Computed values

1. tetragonal Ba1 O6 Sr1 Zr2 (P4/mmm): GGA-PBE effective mass of electrons 0.51 m_0
2. Al2TeSe (R3m): PBE+D3(BJ) (remark: doubtful) effective mass of electrons 0.39 m_0
3. ScAl3N4 (Pm-3m): WC effective mass of electrons 0.38 m_0
4. BaPb2Sn3O9 (P4/mmm): r2SCAN+rVV10 effective mass of electrons 0.25 m_0
5. Ge3Si3N8 (C2), +2.4% uniaxial strain along [001], other dimensions held: GGA-PBE effective mass of electrons 0.35 m_0
6. monoclinic La1 O9 Ta3 (C2/m), +2% uniaxial deformation along [010]: GGA-PBEsol (remark: doubtful) effective mass of electrons 0.46 m_0
7. orthorhombic Mg1 O1 Sr1 Te1 (Cmcm): revPBE+D3(BJ) effective mass of electrons 0.24 m_0
8. hexagonal Cl3 Cs5 Se1 (P-62m): DFT-LDA effective mass of electrons 0.48 m_0
9. monoclinic Al1 In1 N5 Sc3 (Cm), lattice fixed to that of Sc<sub>3</sub>GaAlN<sub>5</sub>: GGA-PBE effective mass of electrons 0.46 m_0
10. monoclinic As1 Nb1 O5 (Cc): GGA-PBE effective mass of electrons 0.80 m_0
11. CrSBr, sheet: GGA-PBEsol (remark: doubtful) effective mass of electrons 0.34 m_0
12. ferroelectric LiNbO<sub>3</sub> (R3c), -0.75% biaxial strain parallel to (0001): RPBE (remark: doubtful) effective mass of electrons 1.21 m_0
13. rhombohedral Lu1 O6 Sc2 Y1 (R32): r2SCAN meta-GGA effective mass of electrons 0.59 m_0
14. tetragonal Ba1 O6 Pb1 Sn2 (P4/mmm): r2SCAN meta-GGA effective mass of electrons 0.25 m_0
15. Ba2ZrTiO6 (Pmm2), -2% biaxial strain in the (001) plane: GGA-PBE effective mass of electrons 0.68 m_0
16. WMoS4, sheet, +1% uniaxial strain in its plane, at right angles to a shortest lattice vector: r2SCAN meta-GGA effective mass of electrons 0.36 m_0